DFT results

| Formula | Symmetry | System | Functional | Remark | Result |
|---|---|---|---|---|---|
| GaTaO4 | Pnc2, no. 30 | O_i (q = 0), 24-atom supercell, referenced to the pure elements | HSE | doubtful: it includes the strain energy of another functional's geometry | formation energy 2.0 eV |
| La3Y2Sn3 | P63/mcm | neutral La-on-Y antisite, 32-atom cell | HSE | - | density of states within about 0.4 eV of the Fermi level 0.689 states/eV per atom |